Computed values

r²SCAN run on ZrNi5Sb [P4/mmm] finished: shear modulus = 45.1 GPa, Young's modulus = 123 GPa, Poisson ratio = 0.37, density = 8.48 g/cm³, hydrostatic bulk modulus = 156 GPa, universal anisotropy index = 0.72
r²SCAN run on orthorhombic lithium orthoplumbate [Cmcm] finished: field gradient Vzz (Pb) = 21.7 ×10²¹ V/m², field gradient's asymmetry (Pb) = 0.07
r²SCAN run on rhombohedral YCo2Ga [R-3m] finished: plasma frequency = 4.50 eV, rms Fermi velocity = 5.29 ×10⁵ m/s, resistivity times mean free path = 15.1 ×10⁻¹⁶ Ω m², lowest plasma frequency = 3.49 eV, highest plasma frequency = 4.92 eV, resistivity times mean free path along best axis = 13.1 ×10⁻¹⁶ Ω m²
r²SCAN run on orthorhombic Y2FeGe4 [Amm2] finished: mean Bader charge (Y) = 1.67 e, mean Bader charge (Fe) = -0.19 e, mean Bader charge (Ge) = -0.79 e
r²SCAN run on triclinic AgAuF5 [P-1] finished: bulk modulus = 32 GPa
r2SCAN+rVV10 run on Ba2Au2BiAs [P-6m2] (remark: metallic, and in good metals electrons carry most of the heat) finished: bulk over shear modulus = 1.82, longitudinal sound speed = 3.21 km/s, transverse sound speed = 1.81 km/s, mean sound speed = 2.01 km/s, Debye temperature = 193 K, minimum lattice thermal conductivity = 0.39 W/(m K)
r2SCAN+rVV10 run on KLi2AgI4 [I-42m] finished: computed band gap = 3.6 eV
r²SCAN run on tetragonal YIr2P [I4_1/amd] finished: resistivity times mean free path along worst axis = 54.3 ×10⁻¹⁶ Ω m²
r²SCAN run on rhombohedral PtZn6Ga12 [R-3] finished: electrons per atom (filled shells, Ga 4p) = 2.3, band centre from the Fermi level (filled shells, Ga 4p) = -3.92 eV
r²SCAN run on orthorhombic K2SbCl3F2 [P2_12_12_1] finished: energy above hull = 0.0 meV/atom, cohesive energy = 3.40 eV/atom, density = 2.86 g/cm³, formation energy with spin-orbit coupling = -2.159 eV/atom
r2SCAN+rVV10 run on Cs2CaCdP2 [P-4m2] finished: field gradient Vzz (Cs) = 1.45 ×10²¹ V/m², field gradient's asymmetry (Cs) = 0.52, quadrupole coupling size (Cs) = 0.120 MHz, highest NQR line (Cs) = 0.025 MHz, field gradient Vzz (Ca) = 1.26 ×10²¹ V/m², field gradient's asymmetry (Ca) = 0.00
r²SCAN run on YZr5 [Amm2] finished: colour CIELAB (L*) = 83, colour CIELAB (a*) = 0.00, colour CIELAB (b*) = 1, colour CIELAB (C*) = 1
r²SCAN run on rhombohedral MgZr2C [R-3m] finished: mean Bader charge (Mg) = 0.66 e, mean Bader charge (Zr) = 0.83 e, mean Bader charge (C) = -2.33 e
r²SCAN run on monoclinic Co2Pd5Pt5 [C2/m] finished: site moments (Co) = 2.32 μB
r²SCAN run on WNi9In2 [P4/mmm] finished: width of hyperbolic range = 0.00 eV, mean interband ε2 from 800 to 2500 nm = 65
r²SCAN run on Rh2Ir2Cu [P-3m1] finished: mean Bader basin volume (Rh) = 14.1 Å³, mean Bader basin volume (Ir) = 14.3 Å³, mean Bader basin volume (Cu) = 11.4 Å³
r²SCAN run on hexagonal ScNbN2 [P6_3/mmc] finished: gap slope with pressure = -1.8 meV/GPa, computed gap slope with log volume = 0.50 eV, computed least direct gap slope with log volume = 0.50 eV, hydrostatic bulk modulus = 278 GPa
r2SCAN+rVV10 run on tetragonal Sn3SbTe2 [I4mm] finished: nearest neighbours (Sn–Sb) = 3.01 Å, nearest neighbours (Sn–Te) = 3.03 Å
r²SCAN run on hexagonal CaNi3B2 [P6/mmm] finished: reflectance (450 nm) = 54 %, reflectance (550 nm) = 61 %, reflectance (633 nm) = 60 %, reflectance (650 nm) = 60 %
r2SCAN+rVV10 run on triclinic Ag3Cr(NH3)6(CN)6·2H2O [P-1] finished: elastic constant (C45) = -1.7 GPa, elastic constant (C46) = 0.2 GPa, elastic constant (C56) = 2.0 GPa
r²SCAN run on tetragonal LiBaAgGeS4 [I-4] finished: mean Bader basin volume (Li) = 4.0 Å³, mean Bader basin volume (Ag) = 22.7 Å³, mean Bader basin volume (Ba) = 26.3 Å³, mean Bader basin volume (Ge) = 12.4 Å³, mean Bader basin volume (S) = 29.9 Å³
r²SCAN run on Nb4C2SbP [P-6m2] finished: mean Bader charge (Nb) = 1.45 e, mean Bader charge (C) = -1.87 e, mean Bader charge (Sb) = -0.79 e, mean Bader charge (P) = -1.28 e
r²SCAN run on orthorhombic CoNiPd4 [Cmmm] finished: density = 10.9 g/cm³
r2SCAN+rVV10 run on rhombohedral Tl3PbCe3Se8 [R-3m] finished: nearest neighbours (Ce–Se) = 2.88 Å, nearest neighbours (Pb–Se) = 3.05 Å, nearest neighbours (Tl–Se) = 3.27 Å